Relaxed structures from a DFT study of an Al vacancy near the interface of SiO2 on the polar faces of Al0.25Ga0.75N

They can include metastable forms and reference structures, such as a clean host or a free molecule. Learned potentials proposed many of the starting structures, and made any amorphous part.

A periodic cell (Al39Ga118H12N150O146Si66, charge -2, net moment 1 μB), relaxed in HSE06:
531
Lattice="11.0371 11.4701 0 -11.9201 11.4701 0 0.8757 -0.6175 24.9292" pbc="T T T"
N -2.986 7.178 0.499
N -9.177 8.834 0.462
N 2.306 8.847 0.472
N -3.408 18.667 0.507
N 5.498 8.186 0.624
N -6.855 11.055 0.605
N 4.611 11.093 0.586
N -5.459 16.126 0.592
N -2.069 4.161 0.71
N 3.147 5.656 0.651
N 0.166 6.449 0.723
N -6.056 7.929 0.705
N -2.525 15.635 0.674
N 2.853 17.189 0.74
N -0.281 17.918 0.724
N 5.803 16.367 0.765
N 1.026 3.368 0.883
N -0.714 9.569 0.863
N -3.691 10.31 0.86
N 7.821 10.357 0.871
N -10.038 11.876 0.883
N 1.445 11.889 0.889
N -4.693 13.342 0.888
N 6.788 13.383 0.886
N 0.592 14.864 0.867
N -1.156 21.042 0.863
N -1.098 1.14 0.952
N -1.548 12.604 0.952
N -7.79 14.153 0.962
N 3.693 14.178 0.974
Ga -1.16 7.707 1.231
Ga -7.385 9.296 1.229
Ga 4.123 9.288 1.227
Ga -1.634 19.194 1.246
Ga -0.298 4.704 1.346
Ga -3.439 5.408 1.262
Ga 1.993 6.997 1.266
Ga -4.251 8.502 1.316
Ga 7.181 8.534 1.317
Al -10.422 10.063 1.297
Al 1.073 10.055 1.296
Ga 6.346 11.548 1.334
Ga -8.177 12.321 1.325
Ga 3.315 12.32 1.318
Ga -0.776 16.167 1.341
Ga -3.875 16.929 1.279
Ga 1.476 18.501 1.281
Ga -2.461 2.396 1.42
Ga 2.81 4.019 1.425
Al -1.985 10.851 1.446
Ga -5.124 11.536 1.367
Ga -2.915 13.872 1.406
Ga 2.344 15.444 1.442
Al 4.58 17.641 1.39
Al 0.598 1.656 1.482
Al 9.497 10.867 1.463
Al 0.155 13.121 1.472
Ga -6.033 14.604 1.525
Ga 5.472 14.64 1.513
N -1.202 7.722 3.221
N -7.37 9.225 3.232
N 4.109 9.241 3.244
N 1.107 9.986 3.219
N -3.88 16.923 3.248
N -1.642 19.193 3.228
N 0.667 21.452 3.215
N 0.631 1.64 3.345
N -0.306 4.693 3.301
N -3.441 5.452 3.253
N 1.975 7.014 3.275
N -4.317 8.482 3.266
N 7.174 8.501 3.275
N -2.033 10.793 3.32
N 9.456 10.802 3.335
N -5.142 11.552 3.317
N 6.335 11.565 3.304
N -8.189 12.325 3.3
N 3.29 12.333 3.299
N 0.188 13.116 3.336
N -0.751 16.161 3.29
N 4.566 17.69 3.291
N 1.532 18.484 3.268
N 2.808 3.992 3.376
N -2.944 13.878 3.355
N 8.536 13.879 3.366
N -6.005 14.672 3.426
N 5.47 14.681 3.427
N 2.366 15.472 3.376
N 5.022 6.212 3.557
Al 5.42 7.95 3.843
Ga 1.046 3.445 3.943
Ga -2.077 4.214 3.925
Al 3.308 5.758 3.897
Ga 0.188 6.486 3.866
Ga -2.955 7.222 3.894
Al -6.051 7.989 3.869
Al 2.401 8.748 3.881
Ga -0.687 9.498 3.859
Ga -3.814 10.271 3.918
Ga 7.657 10.274 3.912
Ga -6.904 11.023 3.922
Ga 4.578 11.011 3.914
Ga -9.964 11.801 3.882
Ga 1.517 11.795 3.875
Ga -1.596 12.596 3.924
Ga 9.888 12.599 3.937
Ga -7.8 14.144 3.949
Ga 3.683 14.125 3.949
Ga 0.586 14.91 3.947
Ga -2.536 15.687 3.925
Al 5.884 16.447 3.925
Al -5.624 16.471 3.933
Al 2.821 17.222 3.915
Ga -0.281 17.953 3.876
Ga -3.422 18.702 3.894
Al 1.945 20.229 3.889
Ga -1.137 20.971 3.868
Ga -4.71 13.348 3.97
Ga 6.77 13.339 3.966
N 3.201 5.744 5.846
N -6.061 8.026 5.783
N 5.432 8.066 5.806
N 2.406 8.74 5.825
N -0.703 9.514 5.814
N -9.978 11.808 5.832
N 1.499 11.814 5.828
N 5.886 16.446 5.823
N 2.794 17.229 5.82
N 1.966 20.208 5.819
N -1.14 20.982 5.82
N 0.993 3.44 5.884
N -2.037 4.217 5.878
N 0.18 6.455 5.859
N -2.956 7.247 5.851
N -3.853 10.305 5.879
N 7.631 10.319 5.881
N -6.878 11.005 5.892
N 4.6 11.022 5.893
N -1.599 12.583 5.865
N 9.88 12.586 5.875
N -4.722 13.299 5.909
N 6.752 13.314 5.909
N -7.801 14.116 5.898
N 3.675 14.125 5.894
N 0.558 14.916 5.882
N -2.468 15.683 5.876
N -5.555 16.409 5.854
N -0.251 17.921 5.856
N -3.392 18.716 5.856
Al -0.291 4.698 6.445
Ga 5.016 6.249 6.395
Al 1.927 6.979 6.421
Ga -1.172 7.742 6.448
Al -7.333 9.254 6.447
Al 4.151 9.26 6.443
Ga 1.062 10.029 6.44
Ga -2.044 10.781 6.439
Ga 9.431 10.784 6.441
Ga -2.937 13.87 6.449
Al -0.734 16.166 6.45
Al 1.487 18.452 6.421
Ga 0.616 21.503 6.45
Ga 0.619 1.626 6.465
Ga 2.78 3.961 6.452
Ga -3.395 5.465 6.512
Ga -4.3 8.505 6.492
Ga 7.174 8.513 6.491
Al -5.15 11.554 6.479
Al 6.326 11.559 6.477
Ga -8.217 12.315 6.474
Ga 3.262 12.313 6.471
Ga 0.177 13.092 6.46
Ga 8.542 13.87 6.451
Ga -6.016 14.653 6.492
Ga 5.459 14.658 6.483
Ga 2.342 15.43 6.451
Ga -3.833 16.932 6.522
Ga 4.573 17.719 6.497
Ga -1.619 19.212 6.453
N -0.296 4.665 8.335
N 1.925 6.965 8.34
N -0.733 16.136 8.338
N 1.491 18.43 8.33
N 0.65 1.577 8.414
N 2.811 3.911 8.396
N -1.206 7.77 8.402
N -7.297 9.228 8.364
N 4.179 9.238 8.367
N 1.063 10.095 8.414
N -2.041 10.768 8.381
N 9.441 10.768 8.384
N -5.158 11.574 8.379
N 6.321 11.58 8.38
N -8.246 12.35 8.437
N 3.231 12.357 8.436
N 0.207 13.05 8.41
N -2.941 13.855 8.374
N 8.537 13.856 8.375
N 5.425 14.699 8.443
N 2.371 15.39 8.391
N -1.64 19.239 8.405
N 0.626 21.561 8.42
N -3.443 5.443 8.469
N 5.069 6.246 8.472
N -4.344 8.479 8.461
N 7.144 8.484 8.467
N -6.052 14.689 8.454
N -3.873 16.915 8.48
N 4.622 17.716 8.496
Ga 0.114 6.461 8.924
Ga 2.386 8.767 8.896
Al -7.802 14.145 8.933
Al 3.678 14.147 8.932
Ga -0.325 17.931 8.929
Ga 1.944 20.232 8.903
Ga 1.036 3.391 9.025
Ga -2.061 4.165 9.009
Ga 3.296 5.684 8.995
Ga -3.82 10.28 8.991
Ga 7.658 10.282 8.991
Ga -6.914 11.038 9.014
Ga 4.565 11.038 9.01
Al -9.966 11.839 9.029
Al 1.51 11.838 9.023
Ga -1.611 12.573 8.958
Ga 9.87 12.573 8.959
Ga -4.711 13.379 9.015
Ga 6.768 13.379 9.013
Ga 0.593 14.86 9.026
Ga -2.503 15.635 9.013
Ga 2.84 17.152 9.023
Ga -2.964 7.238 9.097
Al -6.053 8.005 9.145
Al 5.425 7.998 9.122
Ga -0.702 9.534 9.055
Al -5.602 16.428 9.114
Al 5.882 16.42 9.131
Ga -3.405 18.71 9.1
Ga -1.146 21.005 9.058
N 2.361 8.692 10.838
N -7.833 14.188 10.775
N 3.646 14.191 10.775
N 1.919 20.158 10.843
N -2.044 4.105 10.924
N 0.154 6.485 10.852
N -3.786 10.288 10.911
N 7.693 10.293 10.913
N -1.621 12.585 10.865
N 9.858 12.587 10.866
N -2.482 15.571 10.927
N -0.285 17.955 10.856
N 0.992 3.308 10.975
N 3.21 5.72 10.996
N -2.944 7.239 11.04
N -6.947 11.016 11.008
N 4.532 11.019 11.007
N -9.935 11.852 10.986
N 1.54 11.851 10.98
N -4.662 13.38 10.967
N 6.815 13.384 10.965
N 0.553 14.776 10.975
N 2.765 17.191 11.011
N -3.383 18.711 11.045
Al 1.882 6.95 11.117
N -6.134 8.075 11.14
N 5.345 8.077 11.132
N -0.655 9.574 11.06
N -5.603 16.399 11.091
N 5.874 16.399 11.095
Al 1.435 18.421 11.15
N -1.099 21.045 11.062
Ga 3.346 12.454 11.443
Al 0.547 1.54 11.541
Ga -0.278 4.673 11.509
Ga -10.313 10.044 11.526
Ga 1.17 10.041 11.531
Ga -2.045 10.828 11.513
Ga 9.431 10.832 11.515
Ga -5.127 11.581 11.509
Ga 6.351 11.584 11.51
Ga -8.126 12.459 11.461
Al 0.104 13.007 11.539
Al -2.897 13.836 11.54
Al 8.582 13.838 11.538
Ga -0.72 16.14 11.513
Ga 2.75 3.895 11.633
Al 3.944 9.326 11.644
Ga 5.383 14.548 11.575
Ga -6.097 14.551 11.565
Ga 2.308 15.358 11.642
Ga -3.316 5.404 11.655
Ga -1.143 7.733 11.723
Ga -4.258 8.539 11.674
Ga 7.216 8.541 11.67
Al -7.536 9.329 11.653
Ga -3.759 16.874 11.653
Ga -1.589 19.205 11.728
Ga 4.973 6.217 11.781
Ga 4.534 17.684 11.793
O -6.823 13.475 13.034
O 4.664 13.49 13.04
O -8.759 9.698 13.111
O 2.711 9.705 13.108
O 0.235 0.95 13.158
H 2.802 3.785 13.158
O -0.102 5.141 13.248
H -0.941 7.851 13.243
O -0.204 12.42 13.157
O -2.603 13.602 13.233
O 8.875 13.607 13.231
H 2.359 15.251 13.166
H -1.365 19.32 13.246
O -4.984 11.392 13.279
O 6.496 11.402 13.28
O -0.536 16.612 13.251
O -2.788 5.254 13.376
O -3.947 8.918 13.443
O 7.529 8.923 13.439
O -3.221 16.722 13.373
O 4.979 6.067 13.616
O 4.54 17.525 13.624
O -2.394 11.042 13.719
O 9.083 11.046 13.722
Si -1.619 12.55 13.936
Si 9.858 12.553 13.935
Si -3.974 10.41 14.024
Si 7.501 10.414 14.024
Si -1.398 5.236 14.181
Si -1.834 16.704 14.182
Si -6.703 13.746 14.641
Si 4.784 13.752 14.647
O 3.292 7.7 14.695
Si -8.46 9.264 14.693
Si 3.015 9.278 14.692
O 2.849 19.157 14.689
O -5.533 14.888 14.795
O 5.949 14.898 14.802
O -7.088 10.048 14.947
O 4.385 10.068 14.942
Si 4.155 6.353 14.968
Si 3.714 17.813 14.974
O -1.307 4.005 15.22
O 3.013 5.22 15.226
O -1.387 6.548 15.17
O -8.178 14.178 15.15
O 3.305 14.173 15.157
O -1.741 15.47 15.218
O 2.573 16.682 15.24
O -1.826 18.013 15.174
O -0.84 1.461 15.468
O -4.544 10.478 15.547
O 6.93 10.477 15.548
O -1.279 12.925 15.469
O -6.296 12.487 15.557
O 5.197 12.496 15.563
O 1.167 3.23 15.673
O 0.73 14.692 15.689
Si 2.699 3.746 15.814
O -9.606 9.534 15.804
O 1.874 9.555 15.809
Si 2.262 15.206 15.826
O -3.716 5.579 15.911
Si -6.085 10.921 15.859
Si 5.391 10.928 15.864
O -4.157 17.042 15.904
Si -0.397 2.948 15.996
Si -0.838 14.412 16
Si -4.785 15.531 16.086
Si 6.698 15.535 16.093
O -6.411 6.542 16.341
O 5.069 6.543 16.335
Si -2.522 6.659 16.295
Si -2.967 18.123 16.294
O 8.638 8.248 16.527
O -2.834 8.253 16.535
O -0.561 9.654 16.655
O -3.763 14.466 16.74
O 7.72 14.47 16.747
O -1.005 21.107 16.653
Si 0.97 9.397 17.162
O -5.967 15.718 17.179
O 5.515 15.718 17.188
Si 0.525 20.844 17.156
O 2.975 3.799 17.381
Si -2.005 9.385 17.363
Si 9.468 9.376 17.359
O -6.538 10.574 17.361
O 4.93 10.582 17.364
O 2.545 15.256 17.393
O -0.833 3.044 17.565
O -2.878 10.726 17.643
O 8.608 10.727 17.638
O -1.281 14.508 17.567
Si 5.604 5.746 17.678
O -1.998 6.167 17.745
Si 5.165 17.216 17.683
O -2.445 17.635 17.746
O 1.081 7.943 17.916
O 0.632 19.391 17.913
Si -2.382 2.954 18.079
Si -2.833 14.423 18.076
O -10.035 10.519 18.217
O 1.435 10.547 18.225
O -4.543 6.266 18.505
O 6.934 6.264 18.5
Si 3.132 4.608 18.749
O 4.395 5.626 18.73
O 3.957 17.096 18.738
Si 2.698 16.071 18.757
Si -3.029 5.768 18.929
O -1.596 8.91 18.858
Si -6.532 11.011 18.916
Si 4.95 11.014 18.922
O -3.026 13.046 18.873
O 8.469 13.045 18.875
Si -3.476 17.237 18.933
O -2.053 20.364 18.852
O 1.831 5.543 18.965
Si -3.441 11.5 18.976
Si 8.045 11.5 18.972
O 1.396 17.004 18.975
O -2.868 4.156 19.067
O -7.43 12.352 19.097
O 4.061 12.361 19.114
O -3.319 15.623 19.062
O -5.011 11.404 19.207
O 6.474 11.413 19.193
Si 1.394 7.069 19.278
Si 0.942 18.526 19.28
Si -10.231 11.082 19.739
O 3.391 3.414 19.789
O -7.025 9.722 19.786
O 4.46 9.731 19.797
Si 1.259 11.091 19.758
O 2.958 14.892 19.813
O 2.097 1.162 19.925
O 2.629 7.808 19.998
O 1.683 12.636 19.975
O 2.171 19.279 20.003
O 11.196 10.852 20.149
Si -8.342 13.308 20.06
Si 3.166 13.315 20.091
Si -1.508 9.839 20.192
Si 9.962 9.823 20.186
O -0.276 10.87 20.172
O -2.554 6.494 20.281
O 0.108 6.895 20.269
O -2.802 10.781 20.278
O 8.673 10.773 20.274
O -2.993 17.949 20.29
O -0.334 18.342 20.279
Si -8.205 9.1 20.717
Si 3.285 9.093 20.729
O 2.149 10.243 20.793
O -9.331 10.256 20.79
Si -1.278 7.123 21.065
Si -1.723 18.579 21.078
O -1.418 8.717 21.326
O -1.848 20.175 21.319
O -7.608 13.319 21.485
O 3.938 13.36 21.499
O -6.152 11.185 22.101
O 5.35 11.214 22.124
O -7.842 8.647 22.236
O 3.638 8.648 22.243
O -1.39 6.459 22.561
Si -6.689 12.611 22.585
Si 4.826 12.631 22.621
O -1.818 17.935 22.584
O 6.194 8.592 22.993
O 5.359 4.23 23.198
O 2.808 4.794 23.159
O -5.337 8.635 23.183
O 0.016 4.312 23.321
O 1.545 7.347 23.294
O -5.489 13.404 23.311
O -3.119 15.52 23.262
O -0.427 15.746 23.288
O 4.926 15.684 23.25
O 1.131 18.776 23.26
O -1.252 1.946 23.397
O -2.68 4.129 23.416
O -4.083 6.257 23.41
O -1.683 13.375 23.392
O 6.016 13.433 23.375
O 2.325 16.177 23.364
O -4.494 17.728 23.446
O 1.558 0.867 23.511
Ga 6.03 10.286 23.514
Ga -5.457 10.374 23.546
O 1.119 12.338 23.528
O 4.696 6.654 23.6
O -2.745 8.322 23.578
Si 2.734 8.367 23.589
O 8.785 8.359 23.577
O -1.138 10.341 23.649
O 10.342 10.381 23.621
O -3.711 10.891 23.583
O 7.753 10.9 23.611
Ga -4.901 15.193 23.601
O 4.235 18.09 23.567
Si 2.27 19.844 23.565
Ga 1.273 5.57 23.699
Si -2.521 6.735 23.69
O -9.448 9.86 23.684
O 2.063 9.874 23.685
O -7.788 12.118 23.745
Ga 6.592 15.198 23.746
Ga 0.756 17.038 23.701
Si -2.963 18.246 23.706
Si -1.245 3.487 23.825
O 3.686 12.173 23.751
Si -1.711 14.928 23.776
Ga -0.187 0.612 23.905
Si 4.213 5.107 23.872
Si -5.326 7.236 23.861
Si 6.174 7.281 23.886
Ga -0.621 12.05 23.906
Si 3.771 16.552 23.87
Si -2.608 9.845 24.021
Si 8.882 9.876 24.038
Si -9.197 11.412 24.056
Si 2.3 11.418 24.061
H 1.942 2.739 24.79
H 0.122 9.041 24.772
H -3.865 12.715 24.794
H 7.621 12.734 24.792
H 1.498 14.22 24.773
H -0.346 20.529 24.775
H -6.818 13.594 24.88
H 4.656 13.593 24.89
